First-principles data

We ran r2SCAN on a Zn atom (bonded to 4 O; 3.69 Å from the defect) at interstitial H (charge -1; as a hydroxyl; nearest metals Zn at 2.3 Å, Zn at 2.4 Å, In at 2.5 Å, Zn at 2.8 Å and Zn at 3.1 Å) in amorphous multicomponent oxide with In, Ga and Zn cations in a mole ratio of 1:1:2 (remark: such values missed their lab check; a learned potential made the glass; metals trap two of the electrons, and in HSE06 such forms are almost never as stable as charge +1) and found that its C_Q(⁶⁷Zn) is 13.5 MHz and its electric-field-gradient (EFG) asymmetry η is 0.71.